{"compound": "CaInAl", "space_group": "P-62m", "method": "DFT-LDA", "formation energy [eV per atom]": -0.4}
{"compound": "Pt3AuInSn", "space_group": "P3m1", "method": "SevenNet-l3i5 (machine-learned potential)", "formation energy [eV per atom]": -0.3}
{"compound": "ordered Hg0.25Zn0.75S", "space_group": "R3m", "method": "DFT (r2SCAN)", "formation energy [eV per atom]": -0.8}
{"compound": "Mg2VTaN4", "space_group": "P2/m", "method": "hybrid DFT (HSE06)", "remark": "doubtful: it includes the strain energy of another functional's geometry", "formation energy [eV per atom]": -1.2}
{"compound": "Ga7NP3As3", "space_group": "R3m", "method": "DFT (r2SCAN)", "formation energy [eV per atom]": -0.4}
{"compound": "In3AuP4", "space_group": "I-42m", "method": "rev-vdW-DF2", "remark": "doubtful: it includes the strain energy of another functional's geometry", "formation energy [eV per atom]": 0.0}
{"compound": "CaHfSb", "space_group": "P4/nmm", "method": "DFT (r2SCAN)", "formation energy [eV per atom]": -0.8}
{"compound": "Nb2RhSi2", "space_group": "P4/mbm", "method": "r²SCAN+D3(BJ)-ATM", "formation energy [eV per atom]": -0.8}
{"compound": "Ag2GeSiSe4", "space_group": "Fmm2", "method": "hybrid DFT (HSE06)", "formation energy [eV per atom]": -0.3}
{"compound": "SrNbO3", "space_group": "R-3c", "method": "hybrid DFT (HSE06)", "remark": "doubtful: it includes the strain energy of another functional's geometry", "formation energy [eV per atom]": -2.9}
{"compound": "Na2AgTlBr5Cl", "space_group": "P1", "method": "PET-OMat-S (machine-learned potential)", "formation energy [eV per atom]": -1.1}
{"compound": "Zn6S3Se2Te", "space_group": "R3m", "method": "DFT (PBEsol)", "formation energy [eV per atom]": -0.7}
{"compound": "CaZn4O5", "space_group": "C2/m", "method": "r²SCAN+D3(BJ)", "remark": "doubtful: it includes the strain energy of another functional's geometry", "formation energy [eV per atom]": -1.9}
{"compound": "La2CP3", "space_group": "Imm2", "method": "DFT (PBEsol)", "formation energy [eV per atom]": -0.7}
{"compound": "TlTeO3F", "space_group": "P21/m", "method": "DFT (r2SCAN)", "formation energy [eV per atom]": -1.2}
{"compound": "CaPd2PAs", "space_group": "I4mm", "method": "MACE-MPA-0 (machine-learned potential)", "formation energy [eV per atom]": -0.8}
{"compound": "NaLuS2", "space_group": "R-3m", "method": "PET-OMat-S (machine-learned potential)", "formation energy [eV per atom]": -1.9}
{"compound": "Pt5IrSi3", "space_group": "Amm2", "method": "DFT (r2SCAN)", "formation energy [eV per atom]": -0.6}
{"compound": "ScZrN", "space_group": "P-6m2", "method": "DFT (PBEsol)", "formation energy [eV per atom]": -1.4}
{"compound": "Ge4RuP4", "space_group": "P1", "method": "DFT-LDA", "remark": "doubtful: it includes the strain energy of another functional's geometry", "formation energy [eV per atom]": -0.3}
{"compound": "AgAlSe2O8", "space_group": "C2/m", "method": "SevenNet-0 (machine-learned potential)", "formation energy [eV per atom]": -1.1}
{"compound": "ZnGa2SnN4", "space_group": "I-4", "method": "DFT (r2SCAN)", "formation energy [eV per atom]": -0.4}
{"compound": "W3Zn", "space_group": "Pm-3n", "method": "PET-OMat-S (machine-learned potential)", "formation energy [eV per atom]": 0.3}
{"compound": "ZrSnPtS6", "space_group": "P3m1", "method": "rVV10", "formation energy [eV per atom]": -0.9}
{"compound": "Zr2Si3C4Ge", "space_group": "I-4m2", "method": "DFT (r2SCAN)", "formation energy [eV per atom]": 0.0}
{"compound": "BaAg2", "space_group": "P6/mmm", "method": "r²SCAN+SOC", "formation energy [eV per atom]": -0.3}
{"compound": "PdCuSn2", "space_group": "Fm-3m", "method": "PET-OMAD-S (machine-learned potential)", "formation energy [eV per atom]": -0.1}
{"compound": "Cs2RbAlF6", "space_group": "Fm-3m", "method": "RPA@r²SCAN", "remark": "doubtful: it includes the strain energy of another functional's geometry", "formation energy [eV per atom]": -3.4}
{"compound": "Hf2PdIn", "space_group": "P4/mmm", "method": "r²SCAN-L", "formation energy [eV per atom]": -0.3}
{"compound": "Ca3Ag2Ge", "space_group": "P4/mmm", "method": "DFT (PBEsol)", "formation energy [eV per atom]": -0.4}
{"compound": "CaLaMg4", "space_group": "Immm", "method": "vdW-DF2", "formation energy [eV per atom]": -0.1}
{"compound": "Au4In2Sn3BiSb2", "space_group": "I-42m", "method": "MS1", "formation energy [eV per atom]": -0.2}